Computed values

Task: estimate the PBEsol ΔSCF on r2SCAN+rVV10 geometries result for a surface W atom (bonded to 10 W, and to Si of the adsorbate; 0.1 Å above the adsorbate-free surface's top heavy atom) beside reacted SiH2Cl2 (split into SiH2 (on W) and 2 × Cl (on W)) on clean W(110) (surface coverage 0.88 nm⁻²) (remark: its lab check passed, but had no case like this; other products may be lower).
Answer: binding energy E_b of the tungsten 4f7/2 level with respect to the Fermi energy after calibration to one experimental line 31.19 eV and W 4f7/2 binding energy shift relative to the substrate peak -0.20 eV